With r2SCAN, we obtain for Pb4Zr3TiO12 (space group #8) a 6s-projected electron count per Pb site in the occupied bands of 1.8, a DOS-weighted average of E − E_VBM over occupied Pb 6s states of -5.44 eV, a 6p-projected electron count per Pb site in the occupied bands of 0.9, a DOS-weighted average of E − E_VBM over occupied Pb 6p states of -2.84 eV, a 4d-projected electron count per Zr site in the occupied bands of 1.8 and a DOS-weighted average of E − E_VBM over occupied Zr 4d states of -3.22 eV.

With r2SCAN+rVV10, we obtain for InTi4Te8 (space group #160) a 5s-projected electron count per In site in the occupied bands of 1.1, a DOS-weighted average of E − E_VBM over occupied In 5s states of -6.38 eV, a 5p-projected electron count per In site in the occupied bands of 1.8, a 3d-projected electron count per Ti site in the occupied bands of 2.8, a DOS-weighted average of E − E_VBM over occupied Ti 3d states of -1.78 eV and a 5s-projected electron count per Te site in the occupied bands of 1.8.

With r2SCAN, we obtain for Heusler Pd2MnSb a 4d-projected electron count per Pd site in the occupied bands of 9.4, a normalized first moment of the occupied Pd 4d projected density of states about EF of -3.45 eV, a 3d-projected electron count per Mn site in the occupied bands of 5.5, a normalized first moment of the occupied Mn 3d projected density of states about EF of -3.58 eV, a 5s-projected electron count per Sb site in the occupied bands of 1.6 and a normalized first moment of the occupied Sb 5s projected density of states about EF of -10.26 eV.

With r2SCAN, we obtain for Mn6Rh5Pt (space group #65) a 3d-projected electron count per Mn site in the occupied bands of 5.5, a normalized first moment of the occupied Mn 3d projected density of states about EF of -2.78 eV, a 4d-projected electron count per Rh site in the occupied bands of 8.5, a normalized first moment of the occupied Rh 4d projected density of states about EF of -2.56 eV, a 5d-projected electron count per Pt site in the occupied bands of 9.1 and a normalized first moment of the occupied Pt 5d projected density of states about EF of -3.76 eV.

Calculations on LaAl5 (space group #191) with r2SCAN yield a 5d-projected electron count per La site in the occupied bands of 2.3, a normalized first moment of the occupied La 5d projected density of states about EF of -2.42 eV, a 4f-projected electron count per La site in the occupied bands of 0.2, a normalized first moment of the occupied La 4f projected density of states about EF of -1.26 eV, a 3p-projected electron count per Al site in the occupied bands of 2.1 and a normalized first moment of the occupied Al 3p projected density of states about EF of -3.75 eV.

With r2SCAN, we obtain for Y2RhGe2 (space group #127) a 4p-projected electron count per Ge site in the occupied bands of 2.9 and a normalized first moment of the occupied Ge 4p projected density of states about EF of -2.91 eV.

With r2SCAN, we obtain for Zr4IrPd3 (space group #6) a 4d-projected electron count per Zr site in the occupied bands of 2.9, a normalized first moment of the occupied Zr 4d projected density of states about EF of -2.45 eV, a 5d-projected electron count per Ir site in the occupied bands of 8.0, a normalized first moment of the occupied Ir 5d projected density of states about EF of -3.22 eV, a 4d-projected electron count per Pd site in the occupied bands of 9.2 and a normalized first moment of the occupied Pd 4d projected density of states about EF of -3.95 eV.

With r2SCAN+U, we obtain for Pb2VO(AsO4)2 (space group #14) a 4s-projected electron count per As site in the occupied bands of 0.5, a DOS-weighted average of E − E_VBM over occupied As 4s states of -9.51 eV, a 4p-projected electron count per As site in the occupied bands of 1.2, a DOS-weighted average of E − E_VBM over occupied As 4p states of -5.76 eV, a 2p-projected electron count per O site in the occupied bands of 4.9 and a DOS-weighted average of E − E_VBM over occupied O 2p states of -3.57 eV.

Calculations on CuNiRhO4 (space group #74) with r2SCAN+U yield a 2p-projected electron count per O site in the occupied bands of 5.0 and a normalized first moment of the occupied O 2p projected density of states about EF of -4.26 eV.

Calculations on Co2Ti3V(PO4)6 (space group P1) with r2SCAN+U yield a 3p-projected electron count per P site in the occupied bands of 1.0, a DOS-weighted average of E − E_VBM over occupied P 3p states of -7.63 eV, a 2p-projected electron count per O site in the occupied bands of 5.0 and a DOS-weighted average of E − E_VBM over occupied O 2p states of -5.38 eV.

With r2SCAN, we obtain for Ba2TiTaS6 (space group #166) a 5p-projected electron count per Ba site in the occupied bands of 6.0, a DOS-weighted average of E − E_VBM over occupied Ba 5p states of -13.32 eV, a 3d-projected electron count per Ti site in the occupied bands of 2.7, a DOS-weighted average of E − E_VBM over occupied Ti 3d states of -3.25 eV, a 5d-projected electron count per Ta site in the occupied bands of 3.7 and a 3p-projected electron count per S site in the occupied bands of 4.9.

Calculations on Ti4AlC2Sb (space group P-6m2) with r2SCAN yield a 3d-projected electron count per Ti site in the occupied bands of 2.9, a normalized first moment of the occupied Ti 3d projected density of states about EF of -2.52 eV, a 3p-projected electron count per Al site in the occupied bands of 2.3, a normalized first moment of the occupied Al 3p projected density of states about EF of -2.45 eV, a 2p-projected electron count per C site in the occupied bands of 3.4 and a normalized first moment of the occupied C 2p projected density of states about EF of -3.63 eV.

With r2SCAN, we obtain for Zr3NiCu2 (space group #65) a 4d-projected electron count per Zr site in the occupied bands of 3.2, a normalized first moment of the occupied Zr 4d projected density of states about EF of -2.08 eV, a 3d-projected electron count per Ni site in the occupied bands of 8.8, a normalized first moment of the occupied Ni 3d projected density of states about EF of -2.28 eV, a 3d-projected electron count per Cu site in the occupied bands of 9.6 and a normalized first moment of the occupied Cu 3d projected density of states about EF of -3.34 eV.

Calculations on La2RhGa3 (space group Fmmm) with r2SCAN yield a 5d-projected electron count per La site in the occupied bands of 2.0, a normalized first moment of the occupied La 5d projected density of states about EF of -2.07 eV, a 4f-projected electron count per La site in the occupied bands of 0.2, a normalized first moment of the occupied La 4f projected density of states about EF of -1.34 eV, a 4d-projected electron count per Rh site in the occupied bands of 8.4 and a normalized first moment of the occupied Rh 4d projected density of states about EF of -2.17 eV.

Calculations on Fr2RbMoF6 (space group #225) with r2SCAN+U yield a 4p-projected electron count per Rb site in the occupied bands of 6.0, a DOS-weighted average of E − E_VBM over occupied Rb 4p states of -9.73 eV, a 4d-projected electron count per Mo site in the occupied bands of 3.9, a DOS-weighted average of E − E_VBM over occupied Mo 4d states of -2.34 eV, a 2p-projected electron count per F site in the occupied bands of 5.7 and a DOS-weighted average of E − E_VBM over occupied F 2p states of -3.99 eV.

With r2SCAN, we obtain for Ti4ON3 (space group #221) a 3d-projected electron count per Ti site in the occupied bands of 2.5, a normalized first moment of the occupied Ti 3d projected density of states about EF of -3.86 eV, a 2p-projected electron count per O site in the occupied bands of 4.9, a normalized first moment of the occupied O 2p projected density of states about EF of -8.05 eV, a 2p-projected electron count per N site in the occupied bands of 4.2 and a normalized first moment of the occupied N 2p projected density of states about EF of -5.64 eV.

With r2SCAN, we obtain for NaSb(CO3)(SO4) (space group #4) a 3p-projected electron count per S site in the occupied bands of 1.2, a DOS-weighted average of E − E_VBM over occupied S 3p states of -6.66 eV, a 2p-projected electron count per O site in the occupied bands of 4.8 and a DOS-weighted average of E − E_VBM over occupied O 2p states of -3.27 eV.

Calculations on AlC3NH8Cl2 (space group #2) with r2SCAN+rVV10 yield a 2p-projected electron count per C site in the occupied bands of 3.2, a DOS-weighted average of E − E_VBM over occupied C 2p states of -3.70 eV, a 3p-projected electron count per Cl site in the occupied bands of 5.5 and a DOS-weighted average of E − E_VBM over occupied Cl 3p states of -1.57 eV.

Calculations on Hg2NbF6 (space group P-31m) with r2SCAN+rVV10 yield a 5d-projected electron count per Hg site in the occupied bands of 10, a normalized first moment of the occupied Hg 5d projected density of states about EF of -5.87 eV, a 4d-projected electron count per Nb site in the occupied bands of 2.2, a normalized first moment of the occupied Nb 4d projected density of states about EF of -5.97 eV, a 2p-projected electron count per F site in the occupied bands of 5.5 and a normalized first moment of the occupied F 2p projected density of states about EF of -4.44 eV.

Calculations on C10H6N8 (space group #14) with r2SCAN+rVV10 yield a 2p-projected electron count per C site in the occupied bands of 2.5, a DOS-weighted average of E − E_VBM over occupied C 2p states of -5.67 eV, a 1s-projected electron count per H site in the occupied bands of 0.7, a DOS-weighted average of E − E_VBM over occupied H 1s states of -6.20 eV, a 2p-projected electron count per N site in the occupied bands of 3.4 and a DOS-weighted average of E − E_VBM over occupied N 2p states of -4.34 eV.

Calculations on C16H20N6O8Zn (space group #2) with r2SCAN+rVV10 yield a 3d-projected electron count per Zn site in the occupied bands of 10, a DOS-weighted average of E − E_VBM over occupied Zn 3d states of -4.63 eV, a 2p-projected electron count per C site in the occupied bands of 2.5, a DOS-weighted average of E − E_VBM over occupied C 2p states of -5.48 eV, a 2p-projected electron count per O site in the occupied bands of 4.9 and a DOS-weighted average of E − E_VBM over occupied O 2p states of -4.14 eV.

With r2SCAN+rVV10, we obtain for cubic Cs2NaSbCl6 a 5p-projected electron count per Cs site in the occupied bands of 6.0, a DOS-weighted average of E − E_VBM over occupied Cs 5p states of -7.10 eV, a 5s-projected electron count per Sb site in the occupied bands of 2.0, a DOS-weighted average of E − E_VBM over occupied Sb 5s states of -6.96 eV, a 5p-projected electron count per Sb site in the occupied bands of 1.9 and a 3p-projected electron count per Cl site in the occupied bands of 5.6.

Calculations on Ag2NiTi2S6 (space group P-31m) with r2SCAN yield a 4d-projected electron count per Ag site in the occupied bands of 9.8, a DOS-weighted average of E − E_VBM over occupied Ag 4d states of -3.53 eV, a 3d-projected electron count per Ni site in the occupied bands of 8.5, a DOS-weighted average of E − E_VBM over occupied Ni 3d states of -2.39 eV, a 3d-projected electron count per Ti site in the occupied bands of 2.6 and a DOS-weighted average of E − E_VBM over occupied Ti 3d states of -3.23 eV.

With r2SCAN, we obtain for EuAgSeF (space group #129) a 4p-projected electron count per Se site in the occupied bands of 4.8, a normalized first moment of the occupied Se 4p projected density of states about EF of -4.08 eV, a 2p-projected electron count per F site in the occupied bands of 5.5 and a normalized first moment of the occupied F 2p projected density of states about EF of -7.28 eV.

With r2SCAN+rVV10, we obtain for C8H16N2O3 (space group #2) a 2p-projected electron count per N site in the occupied bands of 3.7 and a DOS-weighted average of E − E_VBM over occupied N 2p states of -4.86 eV.

Calculations on HfTi3Fe4 (space group #123) with r2SCAN yield a 5d-projected electron count per Hf site in the occupied bands of 3.3, a normalized first moment of the occupied Hf 5d projected density of states about EF of -2.91 eV, a 3d-projected electron count per Ti site in the occupied bands of 2.9, a normalized first moment of the occupied Ti 3d projected density of states about EF of -2.46 eV, a 3d-projected electron count per Fe site in the occupied bands of 7.0 and a normalized first moment of the occupied Fe 3d projected density of states about EF of -2.08 eV.

Calculations on La2AuGa12 (space group #125) with r2SCAN yield a 4s-projected electron count per Ga site in the occupied bands of 1.0, a normalized first moment of the occupied Ga 4s projected density of states about EF of -6.79 eV, a 4p-projected electron count per Ga site in the occupied bands of 2.0 and a normalized first moment of the occupied Ga 4p projected density of states about EF of -3.70 eV.

Calculations on Ca2GaAlO5 (space group Ima2) with r2SCAN yield a 4s-projected electron count per Ga site in the occupied bands of 0.5, a DOS-weighted average of E − E_VBM over occupied Ga 4s states of -6.16 eV, a 4p-projected electron count per Ga site in the occupied bands of 0.8, a DOS-weighted average of E − E_VBM over occupied Ga 4p states of -3.85 eV, a 3p-projected electron count per Al site in the occupied bands of 0.7 and a DOS-weighted average of E − E_VBM over occupied Al 3p states of -4.04 eV.

With r2SCAN+rVV10, we obtain for NaIrCl4 (space group #12) a 5d-projected electron count per Ir site in the occupied bands of 7.4, a DOS-weighted average of E − E_VBM over occupied Ir 5d states of -2.37 eV, a 3p-projected electron count per Cl site in the occupied bands of 5.4 and a DOS-weighted average of E − E_VBM over occupied Cl 3p states of -3.37 eV.

With r2SCAN, we obtain for NbVAl2 (space group #123) a 4d-projected electron count per Nb site in the occupied bands of 4.6, a normalized first moment of the occupied Nb 4d projected density of states about EF of -2.35 eV, a 3d-projected electron count per V site in the occupied bands of 3.9, a normalized first moment of the occupied V 3d projected density of states about EF of -1.65 eV, a 3p-projected electron count per Al site in the occupied bands of 2.3 and a normalized first moment of the occupied Al 3p projected density of states about EF of -3.51 eV.

With r2SCAN+U, we obtain for Sr2MnSn2O8 (space group #12) a 2p-projected electron count per O site in the occupied bands of 5.1 and a DOS-weighted average of E − E_VBM over occupied O 2p states of -1.87 eV.

With r2SCAN, we obtain for Sc4Co2PtZn (space group #166) a 3d-projected electron count per Sc site in the occupied bands of 2.0, a normalized first moment of the occupied Sc 3d projected density of states about EF of -1.98 eV, a 3d-projected electron count per Co site in the occupied bands of 7.8, a normalized first moment of the occupied Co 3d projected density of states about EF of -1.98 eV, a 5d-projected electron count per Pt site in the occupied bands of 8.9 and a normalized first moment of the occupied Pt 5d projected density of states about EF of -4.10 eV.